First-principles data

According to r²SCAN+D3(BJ), the (11-20) surface of WN2 in P6422 (9.7 Å film) has an E_surf of 2.79 J/m2.
According to r²SCAN+SOC, a neutral C interstitial in Sc3Se in P1 (32-atom cell, Sc-rich) (remark: doubtful: it includes the strain energy of another functional's geometry) has a defect formation enthalpy ΔH_f of -0.62 eV.